{"formula": "bare, unpassivated (110) RuAl", "case": "surface Ru atom (bonded to 6 Al and 4 Ru, and to Mo of the adsorbate; 0.2 Å below the adsorbate-free surface's top heavy atom) beside reacted MoF6 (split into F5Mo (on Al and Ru) and F (on Al and Ru)), surface coverage 1.00 nm⁻²", "xc": "PBEsol ΔSCF on r2SCAN+rVV10 geometries", "remark": "its lab check passed, but had no case like this; other products may be lower", "XPS chemical shift of Ru 3d5/2 from the substrate component [eV]": 0.77}